{"compound": "Y6RhCu5", "space_group": "Cmmm", "method": "DFT-r2SCAN", "atomic volume [Å^3/atom]": 20.6}
{"compound": "C4H12Cl2PdS2", "space_group": "P21/c", "method": "r2SCAN + SOC", "VB spin splitting [meV]": 0.00, "valence-band spin-splitting coefficient α [eV Å]": 0.00, "spin splitting of the conduction band [meV]": 0.00, "conduction band spin splitting parameter α_c [eV Å]": 0.00}
{"compound": "Rb2Ag2HfSe4", "space_group": "C222", "method": "r2SCAN+rVV10", "calculated energy gap [eV]": 2.08}
{"compound": "LaRh4Ge6", "space_group": "I-42m", "method": "DFT-r2SCAN", "ρλ along the worst axis [×10⁻¹⁶ Ω m²]": 190}
{"compound": "LaTc2Al2B", "space_group": "P4/mmm", "method": "DFT-r2SCAN", "atomic volume [Å^3/atom]": 17.4}
{"compound": "Cs2ZrGe3O9", "space_group": "P63/m", "method": "DFT-HSE06", "calculated min. direct gap [eV]": 5.81, "calculated band-gap energy (incl. SOC) [eV]": 5.65}
{"compound": "Ge3As2P", "space_group": "C2/m", "method": "r2SCAN+rVV10 shifted to the HSE06 gap", "refractive index at 589 nm normal to the bc plane": 3.81, "refractive index n_b at 589 nm": 4.12, "refractive index for 589 nm light polarised parallel to the c-axis": 4.29}
{"compound": "KIF6", "space_group": "R-3", "method": "r2SCAN shifted to the HSE06 gap", "n_o(589 nm)": 1.71, "refractive index for 589 nm light polarised parallel to the c-axis": 1.73}